| Crystal | Case | Method | Remark | IIR per cell (E ⊥ surface) [km/mol] |
|---|---|---|---|---|
| amorphous SiO2 slab bearing 4.1 OH per square nanometer of surface | band of the Si-O stretch of O bonded to two Si (mixed with the O-Si stretch of SiH3 bonded to O; one mode per cell) at the reacting site after the step O-H* + SiH3(NiPr2) → O-SiH3* + HNiPr2, A_cell = 1.5 nm² | r2SCAN+rVV10 | not checked against measurements; one small patch, and a learned potential made the glass; the product may have lower forms | 110 |
| bare silicon (001) surface with a 2×1 reconstruction | band of the rock of SiH2 bonded to two Si (mixed with the wag of H bonded to two Si; motion of the slab's own bonds; one mode per cell) at the reacting site after the step Si2H6(g) → Si2H5* + H* (at the two atoms of one dimer (bare Si and bare Si)), A_cell = 2.4 nm² | rev-vdW-DF2 | not checked against measurements; the product may have lower forms | 1.8 |